DFT results

Formula; Symmetry; System; Functional; Average volume per atom [A^3/atom]
C2H8ClNOGe; P-1; at 4.5 GPa; vdW-DF2; 9.2